Calculated properties

We ran PBEsol+DMFT at 600 K with a fixed double counting, paramagnetic on tetragonal Ga₂V₅Ti in P-4m2 (double counting: fixed, bands: pbesol, kelvin: 600) and found that its gap in the paramagnetic DMFT spectral function is 0.0 eV, its m*/m_band (DMFT) is 1.50, its Sommerfeld parameter γ per f.u. in dynamical mean-field theory (DMFT) is 58.6 mJ/(mol K²), its largest long-lived local moment of the paramagnet along a single axis from dynamical mean-field theory is 0.62 μ_B and its max. local √⟨m_z²⟩ (DMFT) is 2.00 μ_B.
We ran r2SCAN+U on orthorhombic CrNiO₄ in Cmcm and found that its ΔH_f is -1.56 eV atom⁻¹.